According to r²SCAN on r²SCAN+rVV10 geometries, intact adsorbed pyridine on Si0.5Ge0.5(100)-2×1 with 1 ML of Cl (one on every dimer atom) (adsorption density 0.82 nm⁻²) (remark: one random arrangement of the alloy; a bond of the surface opens) has a ΔE_vac (adsorbate-covered minus adsorbate-free surface) of -1.48 eV.
According to PBEsol on HSE06 geometries, Hf-site Sr neighboring an interstitial Li atom in baddeleyite-type HfO2 (charge 0, spin 1/2, about C1 symmetry, nucleus: O with 1 Li at 2.01 Å, 2 Hf at 2.02 to 2.10 Å, 1 O at 2.11 Å and 1 Sr at 2.46 Å, 2.11 Å from the atom with the most spin) (remark: this charge is never the stable one) has an isotropic ¹⁷O hyperfine constant A_iso of -39.8 MHz, an electron–nuclear dipolar coupling constant T for ¹⁷O (A∥ = A_iso + 2T) of -63.5 MHz, an e²qQ/h for ¹⁷O of -5.56 MHz and an integrated spin magnetization in the atom's Voronoi volume of 0.399 electrons.